At the DFT-LDA level, Mg2SnGeN4 [I-4] shows a computed direct band gap of 2.168 eV.

At the HSE level, SrIrRhB2 [I-4m2] shows a volume of 16.1 Å³/atom.

According to GGA-PBEsol, HgInPTe [R3m] has an elastic tensor component C33 of 98.21 GPa, an elastic tensor component C44 of 15.59 GPa, a polycrystalline Poisson's ratio ν (Hill average) of 0.337, a longitudinal wave velocity of the polycrystalline aggregate of 3.431 km s⁻¹, a vt (polycrystal) of 1.701 km s⁻¹ and a Debye temperature ΘD from the average sound velocity of 182.6 K.

According to HSE, YZrC2 [P4/mmm] has a density of states N(E) averaged over approximately EF ± 0.2 eV of 0.397 states/eV per atom and a ⟨vF⟩ of 6.888 10⁵ m/s.

At the BEEF-vdW level, Pb2SeS3 [Fmm2] shows a bulk modulus B0 of 47 GPa.

According to GGA-PBEsol, Sb2O2Te [I4/mmm] has a ΔEf of -0.83 eV/atom.

According to PET-MAD-S 1.6 (machine-learned potential), Y2AgF8 [C2/m] has a bulk modulus B0 of 57 GPa.

According to r²SCAN, YIn3N4 [P-43m] has a volume of 16.2 Å³/atom.